Computed values

[PET-MAD-S 1.6 (machine-learned potential)] MgCd [Amm2]: E_f = -0.1 eV/atom [experiment: MgCd (Pmma): formation enthalpy = -16.7 kJ/mol, or -0.0867 eV/atom (298 K)]
[DFT (PBE)] ScAl₂Ru₃ [No. 164]: E_f = -0.6 eV/atom
[AM05] YAgMg [P-62m] (remark: doubtful: it includes the strain energy of another functional's geometry): E_f = -0.1 eV/atom
[DFT (PBEsol)] Y3CdGaS7 [P63]: E_f = -1.6 eV/atom
[revPBE] Mg3Zn3TeSe5 [P31m] (remark: doubtful: it includes the strain energy of another functional's geometry): E_f = -0.9 eV/atom
[DFT (PBE)] K4AgAuSb2 [C2/m]: E_f = -0.5 eV/atom
[SCAN] TaMoN₂ [No. 164]: E_f = -0.8 eV/atom
[DFT (r2SCAN)] Bi₂Sb₂S₃Te₃ [No. 8] (remark: doubtful: it includes the strain energy of another functional's geometry): E_f = -0.2 eV/atom